Crystal	System	Theory	Remark	Electron-impact TICS at 200 eV [Å²]	Electron-impact TICS at 500 eV [Å²]	Electron-impact TICS at 1000 eV [Å²]
gaseous SiF3(OH)	name: trifluoro(hydroxy)silane	binary-encounter-Bethe (BEB) theory on G0W0 levels//ωB97X-D3(BJ)	not checked against measurements	6.67	4.39	2.79
gaseous ClF	name: chlorine monofluoride	binary-encounter-Bethe (BEB) theory on G0W0 levels//ωB97X-D3(BJ)	not checked against measurements	3.63	2.25	1.39
gaseous OsO3F2	name: difluorotrioxoosmium	binary-encounter-Bethe (BEB) theory on G0W0 levels//ωB97X-D3(BJ)	not checked against measurements	9.69	6.32	4.00
gaseous CH2FCN	name: fluoroacetonitrile	binary-encounter-Bethe (BEB) theory on G0W0 levels//ωB97X-D3(BJ)	not checked against measurements	5.66	3.53	2.20